DFT results

Crystal & Space group & Functional & Remark & E_mix (ref. LuInSe2 and LuInTe2, both R3m) [meV atom⁻¹] \\
\hline
LuInTeSe & No. 8 & r2SCAN & doubtful: the cell and its end members may not have kept one structure & 3.972 \\